Computed values

compound	system	theory	O-H distance in the transition state (breaking bond) [Å]	O-H distance in the transition state (forming bond) [Å]	magnitude of the transition state's imaginary frequency (rigid slab) [cm-1]	net Bader charge on the adsorbate in the transition state [e]	zero-point correction to the forward barrier [eV]
Langmuir–Hinshelwood step acac(a) + H$_{2}$O(a) → Hacac(a) + OH(a) over Ru(0001)	Hacac: acetylacetone (enol), acac: acetylacetonate	rev-vdW-DF2	1.17	1.26	477	-1.04	-0.10
Langmuir–Hinshelwood step acac(a) + CH$_{3}$OH(a) → Hacac(a) + CH$_{3}$O(a) over Mo(321)	Hacac: acetylacetone (enol), acac: acetylacetonate	rev-vdW-DF2	1.20	1.28	1007	-1.80	-0.09